rhombohedral Ge24PN31(10-11) (R3m) was studied in DFT (r2SCAN), where its surface energy σ equals 1.16 J/m^2.
Within DFT (r2SCAN), triclinic PtAl7F24 (P-1) is found to have a crystallographic density Dx of 3.70 g/cm³, an energy relative to the most stable decomposition products of 56 meV/atom and a cohesion energy of 5.12 eV per atom.
Within r²SCAN+rVV10, Li2VF6 (P42/mnm) (remark: the magnetic order is undecided) is found to have a highest magnetic moment on any atom of 0.77 μB, a μ_0M_s of 0.13 T and an energetic preference for ferromagnetism over the lowest-lying alternative ordering of 0.0 meV per magnetic atom.
Within DFT (PBEsol), BaMgPd (P4/nmm) is found to have a cell volume per atom of 26.9 Å3/atom.
Within DFT (r2SCAN), monoclinic InGaW6Te6 (Pm) is found to have a modulus of elasticity in shear of 21 GPa and a Young modulus of 51 GPa.
hexagonal RuIr3 (P63/mmc) was studied in DFT (r2SCAN), where its cell volume per atom equals 14.1 Å3/atom.
triclinic W2Re3O2N8H5(10-1) (P1) was studied in r²SCAN+rVV10 (remark: may be polar), where its surface energy σ equals 2.37 J/m^2.
Within derived from HSE06, and from the study of self-trapping (r²SCAN+rVV10, with the carrier's self-interaction removed), with any spin-orbit correction, BiSbClF7 (P-1) is found to have a calculated bandgap with any SOC correction, minus the depth of the electron polaron level of 1.34 eV.
tetragonal LiAlSiTe4 (I-4) was studied in hybrid DFT (HSE06), where its calculated direct gap Eg^dir equals 2.68 eV and its calculated band gap with SOC equals 1.89 eV.
double perovskite Ba2ScNbO6 (Fm-3m) was studied in DFT (r2SCAN), where its calculated energy band gap equals 3.20 eV.
triclinic La5Al3Ti3O18 (P-1) was studied in hybrid DFT (HSE06), where its cell volume per atom equals 11.6 Å3/atom.
Within r²SCAN+rVV10, rhombohedral Na2Zr8N9 (R-3m) is found to have a crystallographic density Dx of 5.98 g/cm³, an energy relative to the most stable decomposition products of 28 meV/atom, a cohesion energy of 6.69 eV per atom and a density of states at the Fermi energy of 0.24 per eV per atom.